Computed values

Ga2In4P5As (P3m1) / PET-OMAD-S (machine-learned potential) / elastic constant C44 28.71 GPa / Poisson's ratio (Hill average) 0.290 / Vickers hardness (empirical estimate) 4.897 GPa / longitudinal speed of sound in a polycrystal 4.799 km/s / transverse speed of sound in a polycrystal 2.610 km/s / elastic Debye temperature 300.2 K
rhombohedral Rb-K-Zn-Bi compound Rb2K2ZnBi2 (R-3m, no. 166) / PET-OMat-S (machine-learned potential) / elastic constant C44 2.95 GPa / Poisson's ratio (Hill average) 0.282 / longitudinal speed of sound in a polycrystal 2.149 km/s / transverse speed of sound in a polycrystal 1.185 km/s / elastic Debye temperature 107.6 K
trigonal Ga3NP2 (P3m1, no. 156) / DFT (r2SCAN) / elastic constant C44 54.85 GPa / Poisson's ratio (Hill average) 0.263 / Vickers hardness (empirical estimate) 8.823 GPa / longitudinal speed of sound in a polycrystal 6.291 km/s / transverse speed of sound in a polycrystal 3.570 km/s / elastic Debye temperature 457.7 K
TiSi3NbC5 (P3m1) / MACE-MPA-0 (machine-learned potential) / elastic constant C44 41.37 GPa / Poisson's ratio (Hill average) 0.330 / longitudinal speed of sound in a polycrystal 8.429 km/s / transverse speed of sound in a polycrystal 4.244 km/s / elastic Debye temperature 622.9 K
tetragonal strontium gold tin germanide SrAuSn2Ge (I4mm, no. 107) / PET-OMAD-S (machine-learned potential) / elastic constant C44 14.21 GPa / Poisson's ratio (Hill average) 0.399 / longitudinal speed of sound in a polycrystal 3.067 km/s / transverse speed of sound in a polycrystal 1.257 km/s / elastic Debye temperature 144.9 K
tetragonal In2Ga2PSb3 (P-4m2, no. 115), same cell size and shape as In2Al2PSb3 / PET-OMat-S (machine-learned potential) / elastic constant C44 32.68 GPa / Poisson's ratio (Hill average) 0.261 / longitudinal speed of sound in a polycrystal 3.888 km/s / transverse speed of sound in a polycrystal 2.213 km/s / elastic Debye temperature 233.8 K
LaIn2 (Cmmm), on the lattice of CeIn2 / SevenNet-l3i5 (machine-learned potential) / elastic constant C44 21.95 GPa / Poisson's ratio (Hill average) 0.387 / longitudinal speed of sound in a polycrystal 3.311 km/s / transverse speed of sound in a polycrystal 1.420 km/s / elastic Debye temperature 160.9 K
tetragonal manganese palladium gold antimonide Mn2PdAuSb2 (P-4m2, no. 115) / MACE-MPA-0 (machine-learned potential) / elastic constant C44 22.57 GPa / Poisson's ratio (Hill average) 0.406 / longitudinal speed of sound in a polycrystal 3.459 km/s / transverse speed of sound in a polycrystal 1.377 km/s / elastic Debye temperature 167.7 K
tetragonal Hf-Ti-Cu compound HfTi2Cu (P4/mmm, no. 123) / PET-OMat-S (machine-learned potential) / elastic constant C44 77.50 GPa / Poisson's ratio (Hill average) 0.296 / longitudinal speed of sound in a polycrystal 4.706 km/s / transverse speed of sound in a polycrystal 2.532 km/s / elastic Debye temperature 326.5 K
tetragonal K2GeBr4 (I4/mmm, no. 139) / PET-MAD-S 1.6 (machine-learned potential) / elastic constant C44 5.85 GPa / Poisson's ratio (Hill average) 0.298 / longitudinal speed of sound in a polycrystal 3.101 km/s / transverse speed of sound in a polycrystal 1.662 km/s / elastic Debye temperature 168.9 K
tetragonal Sc2Cu2GeSiSb2 (P-4m2, no. 115) / PET-OMat-S (machine-learned potential) / elastic constant C44 50.39 GPa / Poisson's ratio (Hill average) 0.275 / longitudinal speed of sound in a polycrystal 4.747 km/s / transverse speed of sound in a polycrystal 2.645 km/s / elastic Debye temperature 331.0 K
hexagonal SbSeCl (P6_3mc, no. 186) / MACE-MPA-0+D3(BJ) (machine-learned potential) / elastic constant C44 5.92 GPa / Poisson's ratio (Hill average) 0.304
Rh8Fe (I4/mmm) / SevenNet-l3i5 (machine-learned potential) / elastic constant C44 148.8 GPa / Poisson's ratio (Hill average) 0.331 / longitudinal speed of sound in a polycrystal 5.758 km/s / transverse speed of sound in a polycrystal 2.895 km/s / elastic Debye temperature 401.8 K
MgZn2F6 (P-31m) / CHGNet 0.3.0 (machine-learned potential) / elastic constant C44 45.26 GPa / Poisson's ratio (Hill average) 0.334 / longitudinal speed of sound in a polycrystal 5.717 km/s / transverse speed of sound in a polycrystal 2.854 km/s / elastic Debye temperature 419.2 K
Ni3Ga2Se2 (R-3m) / PET-OMat-S (machine-learned potential) / elastic constant C44 48.55 GPa / Poisson's ratio (Hill average) 0.291 / longitudinal speed of sound in a polycrystal 4.259 km/s / transverse speed of sound in a polycrystal 2.314 km/s / elastic Debye temperature 306.9 K
trigonal Ba2CN2H2 (P-3m1, no. 164) / rev-vdW-DF2 / elastic constant C44 -4.45 GPa